Computed values

r²SCAN gives Y2FeRh2Ir2B4 (space group Fmmm) a per-atom electron population of the occupied Ir(5d) states of 7.8, an Ir 5d-band center vs. E_F (occupied states) of -3.66 eV, a per-atom electron population of the occupied B(2p) states of 2.5 and a B 2p-band center vs. E_F (occupied states) of -4.23 eV.